HISS gives a (100)-oriented Pt3Ti surface (I4/mmm) (t_film = 5.8 Å) (remark: doubtful: it includes the strain energy of another functional's geometry) a γ_surf of 2.7 J m⁻².
HSE06 hybrid DFT predicts that a (100)-oriented Cu2LiKCl4 surface (I222) (t_film = 12.7 Å) has a γ_surf of 0.3 J m⁻².
DFT (PBEsol) predicts that a (110)-oriented InIrY2 surface (P4/mmm) (t_film = 12.1 Å) has a γ_surf of 1.1 J m⁻².
DFT (PBEsol) predicts that a (110)-oriented antifluorite Mg2Ge surface (Fm-3m) (t_film = 13.5 Å) has a γ_surf of 0.8 J m⁻².
HSEsol predicts that a (100)-oriented UCs2O4 surface (I4/mmm) (t_film = 4.4 Å) (remark: doubtful: it includes the strain energy of another functional's geometry) has a γ_surf of 0.5 J m⁻².
CHGNet 0.3.0 (machine-learned potential) gives a (101)-oriented Sn2Ni4Ca surface (I4/mcm) (t_film = 8.1 Å) a γ_surf of 0.9 J m⁻².
HSE06 hybrid DFT predicts that a (100)-oriented Ru5VTa2 surface (Pbam) (t_film = 10.7 Å) (remark: doubtful: it includes the strain energy of another functional's geometry) has a γ_surf of 3.3 J m⁻².
vdW-DF3-opt1 predicts that a (0001)-oriented Ag2Au2Mg3 surface (R-3m) (t_film = 20.1 Å) (remark: doubtful: it includes the strain energy of another functional's geometry) has a γ_surf of 1.1 J m⁻².